{"formula": "Ba3 O4", "sg": "Imm2", "xc": "r²SCAN", "magnetic moment per atom [μB/atom]": 0.00}
{"formula": "Ba1 Ga1 O7 Y1 Zn3", "sg": "P63mc", "xc": "r2SCAN+rVV10", "volume [Å³ per atom]": 13.6}
{"formula": "Ba2BiTaO6", "sg": "R-3", "xc": "r²SCAN", "highest Γ-point phonon frequency without LO–TO splitting [cm^-1]": 775, "Raman shift of the strongest line from 700 to 1400 cm⁻¹ [cm^-1]": 775, "scattering efficiency S of the strongest band at Raman shifts from 700 to 1400 cm⁻¹ [10⁻⁹ per cm and steradian]": 0.4, "differential Raman cross-section per unit volume summed over all non-LO lines between 700 and 1400 cm⁻¹ [10⁻⁹ per cm and steradian]": 0.4, "Raman area ratio A_peak/A_total (strongest peak within 700–1400 cm⁻¹ over full spectrum) [%]": 0.0}
{"formula": "Au1 Cd3", "sg": "Pm-3m", "xc": "r²SCAN", "formation enthalpy [eV per atom]": -0.11}
{"formula": "Ac2 K1 Sb1 Te5", "sg": "Pmm2", "xc": "r2SCAN+rVV10", "solar absorption efficiency of a flat surface [%]": 48, "plasmonic quality factor −ε1/ε2 at 633 nm": 0.28, "optical reflectivity at a wavelength of 633 nm [%]": 52, "visible light transmittance of a film 10 nm thick [%]": 75, "reflectivity difference ΔR between polarisations at λ = 633 nm [points]": 45, "second-highest principal plasma energy divided by the highest": 0.95}
{"formula": "Cd1 I2 S3 Sb2", "sg": "C2/m", "xc": "r2SCAN+D4", "volume [Å³ per atom]": 30.0}
{"formula": "Al3B4N", "sg": "Cm", "xc": "r²SCAN", "volume [Å³ per atom]": 9.6}
{"formula": "Bi1 Si1 Te3", "sg": "R-3", "xc": "r²SCAN", "electron density-of-states effective mass [m_0]": 0.17, "electron effective mass along the lightest direction (r2SCAN) [m_0]": 0.13, "r2SCAN electron effective mass along the heaviest direction [m_0]": 0.39, "splitting between the lowest and next conduction bands at the conduction band minimum [eV]": 0.57, "hole DOS mass [m_0]": 0.42, "minimum eigenvalue of the hole effective-mass tensor [m_0]": 0.30}
{"formula": "Nb1 P2", "sg": "C2/m", "xc": "r²SCAN", "highest Γ-point phonon frequency without LO–TO splitting [cm^-1]": 440, "frequency of the lowest-lying optical mode [cm^-1]": 175, "root-mean-square vibrational frequency [cm^-1]": 282}
{"formula": "Li10AuN3", "sg": "P-6m2", "xc": "r2SCAN+rVV10", "magnetic moment per atom [μB/atom]": 0.00}
{"formula": "ZrO(CO3)", "sg": "Amm2", "xc": "r2SCAN+rVV10", "remark": "without LO-TO splitting", "highest optical phonon frequency at Γ [cm^-1]": 1537}
{"formula": "Cd1 F6 Ga1 Li1", "sg": "P-31c", "xc": "GGA-PBE", "density [g cm⁻³]": 4.49, "energy above the convex hull of competing phases [meV atom⁻¹]": -25, "cohesive energy [eV per atom]": 3.90}
{"formula": "Be1 Cl4 I2", "sg": "P-4", "xc": "HSE06", "calculated band gap [eV]": 3.16}
{"formula": "P1 Pt3 Tl1", "sg": "P4mm", "xc": "GGA-PBEsol", "magnetic moment per atom [μB/atom]": 0.00}
{"formula": "Al16 Ru7 Sc6", "sg": "Fm-3m", "xc": "r²SCAN", "volume [Å³ per atom]": 16.1}
{"formula": "Lu1 Pd1 Zn1", "sg": "P-62m", "xc": "isotropic Eliashberg theory in PBEsol", "isotropic Migdal–Eliashberg critical temperature [K]": 1.6}